## Ti5C4O (R-3m), neutral C vacancy (site 2 of 2), 40-atom cell, from the pure elements
HSE06 hybrid DFT results
remark: doubtful: it includes the strain energy of another functional's geometry
ΔEf: 0.78 eV

## β-cadmium oxalate, Si on the C site (Si_C), 1 in every 8 substituted
r2SCAN+D4 results
substitutional energy: -2.01 eV

## potassium lithium oxide (KLiO) (Cmce), (001) surface plane, 12.8-Å-thick slab
PET-OMat-S (machine-learned potential) results
surface energy: 0.73 J/m2

## BaYAgSSe2 (Cmcm), Bi on the Se site (Bi_Se), 1 in every 12 substituted
HSE06 hybrid DFT results
theoretical energy separation between the highest filled and lowest empty states: 0.000 eV
total magnetic moment per cell: 1 Bohr magnetons
highest spin moment of any atom: 0.283 Bohr magnetons